{"compound": "Na2O2 (sodium peroxide)", "space_group": "P-62m", "method": "r²SCAN", "electronic permittivity": 2.36}
{"compound": "AlTaO4", "space_group": "I41md", "method": "r²SCAN", "electronic permittivity": 4.31, "lowest optical vibration at Γ [cm⁻¹]": 107, "highest vibration at Γ, with the longitudinal shift [cm⁻¹]": 891}